Calculated properties

r²SCAN gives Ca<sub>5</sub>AgZn<sub>2</sub> [I4/mcm] a resistivity times mean free path along worst axis of 22.2 ×10⁻¹⁶ Ω m².
r²SCAN gives Ca<sub>2</sub>ZrPd<sub>9</sub> [P4/mmm] a resistivity times mean free path along worst axis of 20.3 ×10⁻¹⁶ Ω m².